DFT results

Formula	Case	Theory	Result
monoclinic (P21/c) HfO2 with Sc on 12.5% of the cation sites and Nb on 12.5% of the cation sites	stress-free, one quasi-random Hf24Sc4Nb4O64 cell	r2SCAN	mean static permittivity (at fixed strain) 19.4; lowest principal static permittivity (at fixed strain) 15.7; middle principal static permittivity (at fixed strain) 20.2; highest principal static permittivity (at fixed strain) 22.3
polar Pca2₁ phase of HfO2 with 3.12 cat.% Te	stress-free, one quasi-random Hf31TeO64 cell	PBEsol	mean static permittivity (at fixed strain) 23.2; static permittivity along the long axis a (at fixed strain) 21.2; static permittivity along b (at fixed strain) 25.6; static permittivity along the polar axis c (at fixed strain) 22.8